Crystal & Symmetry & System & lab value & Functional & Result \\
\hline
rhombohedral PbBi2TiO6 & R3 & - & - & PBEsol & low-frequency dielectric constant 42.5 \\
trigonal Ga2AlAsSb2 & P3m1 & (0001) biaxial strain, ε = +1.5% & - & SevenNet-l3i5 (machine-learned potential) & V/N 28.4 Å^3/atom \\
trigonal In4YAs3N8 & P3m1 & lattice fixed to that of In4YSc3N8 & - & revTPSS & DOS near EF (about ±0.4 eV) 0.122 states/eV per atom \\
tetragonal ordered InSb0.5As0.5 & P-4m2 & (001) biaxial strain, ε = +3% & - & PBEsol & mean biaxial stress (tension positive) 1.733 GPa \\
Ni2In-type MnNiGe & - & - & - & PBE & V/N 12.7 Å^3/atom \\
rhombohedral SrMgO2 & R-3m & - & - & rigid-ion Morse (force field) & shear modulus (VRH average) 44.96 GPa; E_VRH 118.2 GPa; single-crystal elastic constant C11 142.5 GPa; single-crystal elastic constant C12 89.76 GPa; single-crystal elastic constant C13 72.31 GPa; single-crystal elastic constant C33 211.1 GPa \\
Nb2AlC MAX phase & P63/mmc & at 3 GPa & Nb2AlC (MAX phase, P63/mmc) at ambient pressure: band gap = 0 eV (a metal, no gap) & revPBE+SOC & theoretical energy gap 0.00 eV \\
tetragonal BaCdAsF & P4/nmm & ε_[001] = +2%, uniaxial & - & PBEsol & directional harmonic mean hole mass ⟨1/mh*⟩⁻¹ 0.344 mₑ; energy relative to the unstrained structure 1.072 meV atom⁻¹; uniaxial stress (tension positive) 0.879 GPa \\